Mo2W3Ta2 (space group R-3m, #166), -1% equibiaxial strain in (0001); EAM (force field); cell volume per atom: 16.2 A^3/atom
SeO2 (space group P1, #1); BEEF-vdW; bulk modulus B_0: 14 GPa
IrFeLaSi2 (space group I-4m2, #119); MS-PBEl (remark: doubtful: it includes the strain energy of another functional's geometry); E_form: -0.76 eV per atom
TaNb3AsP3 (space group Cm), at 15 GPa; GGA-PBEsol; cell volume per atom: 14.9 A^3/atom
CrTlF6 (space group R-3, #148), -0.75% equibiaxial strain in (0001); GGA-PBEsol; net spin moment: 0.38 Bohr magnetons per atom
Al6Co6Ti (space group Immm, #71), (001) in-plane biaxial strain of +2%, no out-of-plane cell relaxation; PBEsol+DMFT; maximum PM-phase persistent d-shell moment: 0.468 μ_B; maximum short-time (τ = 0) d-shell moment: 1.692 μ_B; mass enhancement m*/m: 1.630
Bi3Tl4Sb (space group I4/mmm, #139); GGA-PBEsol; bulk modulus B_0: 45 GPa
SbAlBr6 (space group C2/m, #12); rev-vdW-DF2; E_form: -1.10 eV per atom
MgFe2MnN (space group P4/mmm, #123), +1% equibiaxial strain in (001); GGA-PBEsol; unit cell dimension a: 3.820 Å; c-axis length: 3.719 Å; mass density: 6.270 g/cm^3; mean nearest-neighbour distance: 2.041 Å; minimum first-shell distance around Mg: 2.666 Å; longest Mg–neighbour distance in the first coordination sphere: 2.701 Å
Bi4CdPd3Sr2 (space group P-4m2, #115); HSE; calculated energy gap: 0.00 eV
RuScSr2O6 (space group P4/mmm, #123), P4/mmm atomic arrangement with 67% mixed pairs; r²SCAN; mass density: 5.435 g/cm^3; mean nearest-neighbour distance: 2.122 Å
In3GaAl2Sb5P (space group Cm); PBEsol0; calculated energy gap: 1.35 eV
Sc2Sb4O8BrCl (space group I4/mmm); HSE; calculated energy gap: 1.78 eV
CuMnYAs2 (space group I-4m2, #119), cell parameters taken from YMnCuP2; MS1; DOS within ~0.2 eV of E_F: 0.321 states/eV per atom; spin polarization P close to the Fermi level: -21.13 %; maximum local spin moment: 1.796 μ_B
LuZrInAl (space group P4mm); GGA-PBEsol; cell volume per atom: 21.0 A^3/atom
V2Ti2C3 (space group R3m, #160), (0001) in-plane biaxial strain of +2%, no out-of-plane cell relaxation; LAK; DOS within ~0.2 eV of E_F: 0.375 states/eV per atom
Ni9ZnGa2 (space group P4/mmm); GGA-PBEsol; net spin moment: 0.23 Bohr magnetons per atom
C12H20CoN2O12 (space group C2/m); r²SCAN+rVV10; net spin moment: 0.06 Bohr magnetons per atom
Co2Pt2PdNi (space group P4mm); DFT-LDA; net spin moment: 0.87 Bohr magnetons per atom
V2Pt6B (space group Fm-3m); GGA-PBEsol; DOS within ~0.2 eV of E_F: 0.954 states/eV per atom; spin polarization P close to the Fermi level: 96.08 %; polycrystalline shear modulus in the Voigt-Reuss-Hill approximation: 52.19 GPa; modulus of elasticity (Hill average): 146.3 GPa; stiffness matrix element C11: 354.1 GPa; stiffness matrix element C12: 194.3 GPa
Pd5Pt2Fe2Mn (space group P4/mmm, #123); BEEF-vdW; net spin moment: 1.18 Bohr magnetons per atom
Zr3Ti2Si3 (space group Cmcm), -0.5% biaxial strain in the (100) plane; r²SCAN; unit cell dimension a: 3.816 Å; lattice constant b: 11.24 Å; c-axis length: 13.32 Å; mass density: 5.276 g/cm^3; mean nearest-neighbour distance: 2.598 Å; minimum first-shell distance around Zr: 2.792 Å
VNb2S4Te2 (space group P3m1, #156); r²SCAN+D3(BJ); E_form: -0.95 eV per atom
In2Au4Sr (space group I4/mmm, #139); GGA-PBEsol; DOS within ~0.2 eV of E_F: 0.308 states/eV per atom
CaSF6 (space group C2/m, #12); MS2 (remark: doubtful: it includes the strain energy of another functional's geometry); E_form: -2.10 eV per atom
Pt8VTa (space group Cmmm, #65); HSE; E_form: -0.43 eV per atom
BaSrAl4S8 (space group C222), +2% biaxial strain in the (100) plane, other dimensions held; SG4; E(ε) − E(0): 4.125 meV atom⁻¹; average in-plane stress (tensile positive): 1.400 GPa
ordered BaMg0.75Zn0.25 (space group P4/mmm, #123), +1.2% equibiaxial strain in (001); DFT-LDA; calculated energy gap: 0.00 eV
LiAgBa2Te2F2 (space group P-4m2, #115), shear strain of +6.75% between the [001] and [100] directions; GGA-PBEsol; onset energy of strong light absorption (abs. coeff. 10/μm): 2.784 eV; reflectance at 589 nm: 24.30 %; optical constant n at 589 nm: 2.943; optical constant k at λ = 589 nm: 0.047; optical constant n at 193 nm: 1.271; optical constant k at λ = 193 nm: 1.360
HgSrAs (space group P-6m2, #187); r²SCAN; cell volume per atom: 27.5 A^3/atom
Cu3CaO4 (space group Cmmm, #65); HSE (remark: doubtful: it includes the strain energy of another functional's geometry); E_form: -1.27 eV per atom
Pd3Fe4 (space group I4/mmm, #139); PBEsol+DMFT; maximum PM-phase persistent d-shell moment: 2.698 μ_B; maximum short-time (τ = 0) d-shell moment: 2.869 μ_B